Simulation summary

## gadolinium scandate in No. 156
PBEsol results
hole effective mass m$_{h}$* harmonically averaged over directions: 0.969 mₑ
largest atomic spin magnetic moment: 6.766 μB